Computed values

O at the (11-22)[1-100] symmetric tilt grain boundary of hcp Ru, most favorable interstitial site, 1 solute per 0.95 nm² of boundary / DFT (r2SCAN) (remark: this method missed its lab check) / segregation energy with respect to the interstitial solute in bulk Ru (negative if bound): -0.67 eV